Calculated properties

## tetragonal Li₂CuBeP₂ [P4̄m2, no. 115]
r²SCAN results
net magnetization: 0.0 μB/atom

## delafossite LuAgO₂
HSE results
net magnetization: 0.0 μB/atom

## Hf2ZnN [P63/mmc]
r2SCAN+rVV10 results
cell volume per atom: 15 Å^3/atom

## Ga2GeI2 [P3m1]
r2SCAN+rVV10 results
formation energy per atom: -0.1 eV per atom